Computed values

Compound, Symmetry, Functional, Mixing enthalpy with respect to R3m MgSe and R3m MgS [meV atom⁻¹]
Mg3Se2S, Pm, PBEsol, 5.580